TlMo3S3 (space group P63/m) by r2SCAN+rVV10 => net magnetic moment 0.00 μB/atom